orthorhombic SnSiO₄ in Cmmm, +1.2% biaxial strain in the (010) plane | DFT-PBEsol | elastic strain energy 6.021 meV atom⁻¹ | average in-plane stress (tensile positive) 8.186 GPa